formula  space group  system  method  remark  result
amorphous SiO2 surface with OH at an areal density of 4.1 nm⁻²  -  O atom (in a molecule with no bond to the surface; bonded to C and Si; one of 2 alike) of intact adsorbed (3-aminopropyl)triethoxysilane, coverage 0.69 per nm²  r2SCAN ΔSCF on r2SCAN+rVV10 geometries  not checked against measurements; one small patch, and a learned potential made the glass; the surface is metastable, as it has a lower form  core-level O 1s binding-energy shift (relative to O bonded to C and Si in gaseous APTES) 0.47 eV; initial-state part of the O 1s shift (relative to O bonded to C and Si in gaseous APTES) 1.19 eV; final-state (screening) part of the O 1s shift (relative to O bonded to C and Si in gaseous APTES) -0.72 eV
amorphous In-Ga-Zn oxide (In:Ga:Zn = 2:1:2)  -  O atom (neighbours Zn at 1.99 Å (which has 3 O), Zn at 2.00 Å (4 O), Zn at 2.01 Å (5 O), In at 2.27 Å (5 O); 2.97 Å from the defect) at an O vacancy holding one H (charge -1; as H on metal; the missing O was bonded to 1 In, 1 Ga and 1 Zn; nearest metals Ga at 1.9 Å, Zn at 1.9 Å, In at 2.2 Å, In at 3.5 Å and Ga at 3.5 Å)  LAK ΔSCF on r2SCAN geometries  not checked against measurements; a learned potential made the glass; it may ionize in a larger cell; metals trap two of the electrons, and in HSE06 such forms are almost never as stable as charge +1; without the cell's charged background, about 0.2 eV higher per unit of positive charge  O 1s core-level binding energy shift relative to the O average in the defect-free film -0.16 eV
m-HfO2(001) on a-SiO2  -  O atom (bonded to 1 Si at 1.64 Å and 2 Hf at 2.08 to 2.35 Å; at the interface) in a stack  HSE06 ΔSCF  atoms' shifts narrowly missed their lab check; one small model of the interface  O 1s core-level shift (CLS) referenced to the mean binding energy within the m-HfO2 layer 1.19 eV
InGaZnO4 in a low-density amorphous state at 4.75 g/cm³  -  O atom (of a hydroxyl; neighbours In at 2.24 Å (which has 6 O), In at 2.25 Å (6 O), In at 2.25 Å (5 O); H at 0.977 Å; 0.98 Å from the defect) at interstitial H (charge +1; as a hydroxyl; nearest metals In at 2.8 Å, In at 2.8 Å, Ga at 2.8 Å, In at 2.9 Å and Ga at 2.9 Å)  r2SCAN ΔSCF  a learned potential made the glass; without the cell's charged background, about 0.2 eV higher per unit of positive charge  O 1s core-level binding energy shift relative to the O average in the defect-free film 1.74 eV
Ga-Zn-O in the amorphous phase (Ga:Zn at. ratio 5:1)  -  O atom (of a hydroxyl; neighbours Ga at 1.90 Å (which has 4 O), Ga at 1.93 Å (5 O); H at 0.996 Å; 1.0 Å from the defect) at an O vacancy holding two H (charge +2; as one H on metal and a hydroxyl; the missing O was bonded to 2 Ga and 2 Zn; nearest metals Ga at 1.8 Å, Zn at 2.2 Å, Ga at 2.3 Å, Zn at 2.5 Å and Ga at 3.2 Å)  HSE06 ΔSCF on r2SCAN geometries  a learned potential made the glass; without the cell's charged background, about 0.2 eV higher per unit of positive charge  O 1s core-level binding energy shift relative to the O average in the defect-free film 0.99 eV
surface-hydroxylated m-HfO2(-111) (2.3 OH_t and 2.3 OH_br per nm²)  -  O atom (in C9H21HfO3; bonded to C and Hf) of the adsorbed product of the step O-H* + Hf(OiPr)4 → O-Hf(OiPr)3* + iPrOH, coverage 0.76 per nm²  PBEsol ΔSCF on r2SCAN+rVV10 geometries  not checked against measurements; the product may have lower forms  core-level O 1s binding-energy shift (relative to O bonded to C and Hf in gaseous Hf(OiPr)4) -0.02 eV
In-Ga-O in the amorphous phase (In:Ga at. ratio 1:1)  -  O atom (neighbours Ga at 1.81 Å (which has 4 O), In at 2.08 Å (5 O), In at 2.20 Å (6 O); 2.58 Å from the defect) at interstitial H (charge -1; as H on metal; nearest metals In at 1.8 Å, Ga at 2.7 Å, In at 2.8 Å, Ga at 2.9 Å and Ga at 3.1 Å)  HSE06 ΔSCF on r2SCAN geometries  not checked against measurements; a learned potential made the glass; usually not the lowest form at this charge; without the cell's charged background, about 0.2 eV higher per unit of positive charge  O 1s core-level binding energy shift relative to the O average in the defect-free film -0.47 eV
β-Ga2O3  C2/m, #12  H(i)–C(O) pair, charge +3, on the O site with 3 Ga at 1.84 to 1.94 Å, atom: O with 1 C at 1.46 Å and 2 Ga at 1.93 to 2.14 Å, 1.5 Å from the defect  PBEsol ΔSCF on r2SCAN geometries  such values missed their lab check  O 1s core-level shift relative to the same site in the perfect crystal 2.37 eV; O 1s core-level binding energy shift relative to the average over O sites in the perfect crystal 2.15 eV